KHo2CuSe4 (130) (space group Cmcm, orthorhombic) by r2SCAN+rVV10 (remark: 4f levels left out) => ionisation energy 4.55 eV